Simulation summary

With r2SCAN+rVV10, we obtain for In2Ga3Bi2 [C2/m] an electrons per atom (filled shells, In 5s) of 1.3, a band centre from the Fermi level (filled shells, In 5s) of -4.62 eV, an electrons per atom (filled shells, In 5p) of 1.7, an electrons per atom (filled shells, Ga 4s) of 1.2, a band centre from the Fermi level (filled shells, Ga 4s) of -5.76 eV and an electrons per atom (filled shells, Ga 4p) of 1.9.
Calculations on FeCu4Au5 [P4/mmm] with r2SCAN yield an electrons per atom (filled shells, Fe 3d) of 6.6, a band centre from the Fermi level (filled shells, Fe 3d) of -3.22 eV, an electrons per atom (filled shells, Cu 3d) of 9.8, a band centre from the Fermi level (filled shells, Cu 3d) of -2.52 eV, an electrons per atom (filled shells, Au 5d) of 9.7 and a band centre from the Fermi level (filled shells, Au 5d) of -4.96 eV.
Calculations on Sr3AcMn2O8 [Amm2] with HSE06 yield a sizes of the largest moments within atomic spheres (Mn) of 3.11 μB.
Calculations on CaZr2Pt2 [I4/mmm] with r2SCAN yield a field gradient Vzz (Ca) of 1.38 ×10²¹ V/m², a field gradient's asymmetry (Ca) of 0.00, a quadrupole coupling size (Ca) of 1.36 MHz, a highest NQR line (Ca) of 0.292 MHz, a field gradient Vzz (Zr) of 8.66 ×10²¹ V/m² and a field gradient's asymmetry (Zr) of 0.00.